{"formula": "Hf5Ga6", "sg": "Cmmm", "xc": "DFT (r2SCAN)", "interband ε2 (3 eV)": 13, "interband ε2 (5 eV)": 14}
{"formula": "hexagonal ScPtGe", "sg": "P6₃mc", "xc": "DFT (r2SCAN)", "interband ε2 (0.5 eV)": 6.0, "interband ε2 (0.75 eV)": 22, "interband ε2 (1 eV)": 18, "interband ε2 (1.25 eV)": 11, "interband ε2 (1.5 eV)": 8.2, "interband ε2 (2 eV)": 14}
{"formula": "rhombohedral Sn₂AsSe", "sg": "R3̄m", "xc": "r²SCAN+rVV10", "interband ε2 (3 eV)": 20, "interband ε2 (5 eV)": 3.5}
{"formula": "rhombohedral Mn₂AlC", "sg": "R3m", "xc": "DFT (r2SCAN)", "interband ε2 (0.5 eV)": 38, "interband ε2 (0.75 eV)": 33, "interband ε2 (1 eV)": 32, "interband ε2 (1.25 eV)": 24, "interband ε2 (1.5 eV)": 19, "interband ε2 (2 eV)": 26}
{"formula": "orthorhombic Y₁₂Pd₅In", "sg": "Immm", "xc": "DFT (r2SCAN)", "interband ε2 (0.5 eV)": 55, "interband ε2 (0.75 eV)": 46, "interband ε2 (1 eV)": 43, "interband ε2 (1.25 eV)": 32, "interband ε2 (1.5 eV)": 25, "interband ε2 (2 eV)": 17}
{"formula": "tetragonal Pd₅In₂Bi", "sg": "I4/mmm", "xc": "DFT (r2SCAN)", "interband ε2 (3 eV)": 9.3, "interband ε2 (5 eV)": 7.6}
{"formula": "monoclinic Y₃Te₂Se₂", "sg": "C2/m", "xc": "r²SCAN+rVV10", "interband ε2 (0.5 eV)": 4.4, "interband ε2 (0.75 eV)": 2.7, "interband ε2 (1 eV)": 3.0, "interband ε2 (1.25 eV)": 2.6, "interband ε2 (1.5 eV)": 1.0, "interband ε2 (2 eV)": 0.79}
{"formula": "Sc4Se3S", "sg": "Cmmm", "xc": "DFT (r2SCAN)", "interband ε2 (0.5 eV)": 15, "interband ε2 (0.75 eV)": 36, "interband ε2 (1 eV)": 31, "interband ε2 (1.25 eV)": 17, "interband ε2 (1.5 eV)": 11, "interband ε2 (2 eV)": 5.4}
{"formula": "orthorhombic Pd₆Zn₅Sb", "sg": "Cmmm", "xc": "DFT (r2SCAN)", "interband ε2 (0.5 eV)": 91, "interband ε2 (0.75 eV)": 61, "interband ε2 (1 eV)": 36, "interband ε2 (1.25 eV)": 22, "interband ε2 (1.5 eV)": 14, "interband ε2 (2 eV)": 8.3}
{"formula": "cubic MgRh₂Ge", "sg": "Fm3̄m", "xc": "DFT (r2SCAN)", "interband ε2 (3 eV)": 13, "interband ε2 (5 eV)": 7.6}
{"formula": "orthorhombic HfTi₅", "sg": "Immm", "xc": "DFT (r2SCAN)", "interband ε2 (0.5 eV)": 38, "interband ε2 (0.75 eV)": 65, "interband ε2 (1 eV)": 48, "interband ε2 (1.25 eV)": 30, "interband ε2 (1.5 eV)": 25, "interband ε2 (2 eV)": 28}
{"formula": "monoclinic La₆IrS₅", "sg": "C2/m", "xc": "r²SCAN+rVV10", "interband ε2 (3 eV)": 7.6, "interband ε2 (5 eV)": 5.5}
{"formula": "rhombohedral Fe₃Co₅", "sg": "R3̄m", "xc": "DFT (r2SCAN)", "interband ε2 (0.5 eV)": 22, "interband ε2 (0.75 eV)": 18, "interband ε2 (1 eV)": 15, "interband ε2 (1.25 eV)": 10, "interband ε2 (1.5 eV)": 14, "interband ε2 (2 eV)": 16}
{"formula": "hexagonal SrZnAl", "sg": "P6̄m2", "xc": "DFT (r2SCAN)", "interband ε2 (3 eV)": 10, "interband ε2 (5 eV)": 4.1}
{"formula": "La2Zn4AlGe3", "sg": "P-4m2", "xc": "DFT (r2SCAN)", "interband ε2 (0.5 eV)": 53, "interband ε2 (0.75 eV)": 49, "interband ε2 (1 eV)": 37, "interband ε2 (1.25 eV)": 31, "interband ε2 (1.5 eV)": 27, "interband ε2 (2 eV)": 24}
{"formula": "hexagonal ordered CaMg₀.₅Zn₁.₅", "sg": "P6₃/mmc", "xc": "DFT (r2SCAN)", "interband ε2 (3 eV)": 3.4, "interband ε2 (5 eV)": 3.9}